DFT results

crystal	symmetry	case	method	remark	result
bare Si(100), with buckled dimers (p(2×2))	-	etch step (*Si)2(*SiI)SiI → the surface without it + SiI2(g) (SiI2 leaving, with its neighbour's I; once the site has reacted with 1 I2), 1.18 nm² cell	r²SCAN+rVV10	this method missed its lab check on barriers; for the first to leave a perfect terrace; it's only for a move to another site; the saddle may be that of another motion	activation energy 3.08 eV; activation energy of the reverse reaction, measured from an intermediate 0.54 eV; overall activation barrier including product desorption (maximum energy increase from any state to a subsequent one) 5.69 eV
B-precovered Ir(211) (16.4 B per nm²) with adsorbed IrF	-	1.09 nm² cell	RPBE//rev-vdW-DF2	the same calculation in rev-vdW-DF2 missed its lab check on clean surfaces	formation energy relative to Ir(s), HF(g) and H2(g) -0.79 eV; coverage-induced change in adsorption energy from the clean surface (positive if weaker) -0.63 eV
corundum (aluminium oxide)	-	carbon atom occupying an aluminum lattice site complexed with a carbon atom occupying an aluminum lattice site (C_Al–C_Al), charge +2, Ci symmetry, local vibrational mode: the highest of 6, shared by the defect's C and C	RPBE at r²SCAN's lattice	its lab check passed, but had no case like this	harm. freq. 1472 cm⁻¹
elementary step CH2NH2* + * → CHNH2* + H* on Ru(10-11)	-	-	RPBE//rev-vdW-DF2	-	activation energy from the adsorbed reactant 0.36 eV
amorphous In-Ga-Zn-O (In:Ga:Zn = 2:1:1)	-	In atom (neighbours O at 2.19, 2.20, 2.21, 2.21, 2.23 and 2.29 Å; nearest metal Zn at 3.25 Å; 3.28 Å from the defect) at interstitial H (charge 0; as H on metal; nearest metals Zn at 1.8 Å, Zn at 1.9 Å, In at 2.0 Å, Zn at 2.4 Å and Ga at 3.2 Å)	LAK on r²SCAN geometries	a learned potential made the glass; the isotropic part lacks core polarization; this form is never the stable one in HSE06	isotropic ¹¹⁵In HFCC -41.7 MHz; smallest-magnitude principal value of the ¹¹⁵In hyperfine tensor -41.0 MHz; principal hyperfine parameter Aii of ¹¹⁵In (second largest in magnitude) -41.6 MHz; principal hyperfine parameter Aii of ¹¹⁵In (largest in magnitude) -42.5 MHz
gas-phase ion-pair formation e⁻ + GaMe(NHMe) → Ga(NHMe)⁺ + CH3⁻ + e⁻	-	-	ωB97M-V//ωB97X-D3(BJ)	not checked against measurements	thermochemical threshold Eth(0 K) 8.85 eV
La2Te5 (lanthanum telluride)	Cmcm	r2SCAN structure, axes a < c < b	r²SCAN + spin-orbit coupling + Boltzmann transport with a constant relaxation time	the same calculation in r2SCAN missed its lab check on Hall coefficients for a constant mean free path; without dispersion, so weakly bound layers or chains may lie too far apart; the mean Hall coefficient's sign depends on the scattering that is assumed; may not be converged; so anisotropic that a polycrystal's value can lie far from the mean; numerically unsure, as it hardly conducts in one direction	ordinary Hall coefficient R0 at 295 K in a weak field parallel to a (negative for electron-like carriers) -40.4 ×10⁻¹⁰ m³/C; normal Hall coefficient at 295 K (low field along b, negative for n-type conduction) 0.642 ×10⁻¹⁰ m³/C; ordinary part of the weak-field Hall coefficient at 295 K for H//c (RH < 0 if electron-like) -25.8 ×10⁻¹⁰ m³/C; orientationally averaged weak-field ordinary Hall coefficient at 295 K -21.9 ×10⁻¹⁰ m³/C
O vacancy near the interface of monoclinic-phase HfO2(001) on an amorphous SiO2 layer	-	2.2 Å into the amorphous SiO2 from interface 1, total charge 0, reaction: among the atoms of Si-Si + HF, a step that breaks Hf-F, O-Si, Si-F, Si-O and Si-H and forms Si-H and Si-F	HSE06 + transition-state theory with a kT/h prefactor	one path at one site in one model; a more direct path may be much lower; not checked against measurements	base-10 logarithm of the zero-point-corrected forward rate in s⁻¹ at 125 °C -16.3; base-10 logarithm of the zero-point-corrected forward rate in s⁻¹ at 400 °C -4.1; log10(k_rev/s⁻¹) with zero-point energy correction at 125 °C 7.8; log10(k_rev/s⁻¹) with zero-point energy correction at 400 °C 10.1
amorphous phase of InGaZnO4 (270 K/ps quench)	-	Zn atom (bonded to 4 O at 1.87 to 2.14 Å), defect-free, quenched sample 5	HSE06 on r²SCAN geometries	such values missed their lab check; a learned potential made the glass	⁶⁷Zn quadrupolar coupling constant C_Q 30.7 MHz
Si0.5Ge0.5(100)-(2×1), with one Cl on each dimer atom	-	etch step (*Ge)(*Si)GeCl2 + HCl(g) → (*Si)GeCl3 + *GeH (HCl breaking the Ge-Ge back bond; once the site has reacted with 1 Cl2), at the Ge that starts bonded to Cl at 2.18, Cl at 2.27, Si at 2.44 and Ge at 2.52 Å, whose 2.52 Å bond breaks, 1.22 nm² cell	r²SCAN+rVV10	includes the strain of a crowded layer; one random arrangement of the alloy	product Ge-Cl bond length (new bond) 2.16 Å; product Ge-H bond length (new bond) 1.53 Å
C	Fd-3m	O migration by the interstitial mechanism, path: the lowest for long-range travel, charge 0	DFT-PBEsol	-	diffusion energy barrier 2.88 eV
a free-standing (100) film of 10 cation layers cut from α-PbO2-type (Pbcn) TiO2	-	indexed on a 4.5 × 5.5 × 4.9 Å cell, bare	PBEsol on r²SCAN+rVV10 geometries	not checked against measurements; these methods wrongly put other TiO2 phases below rutile	total energy minus that of the bulk rutile (P42/mnm) phase 194.5 meV per cation; E_rel of the parent bulk (ref. bulk rutile, P42/mnm) -23.0 meV per cation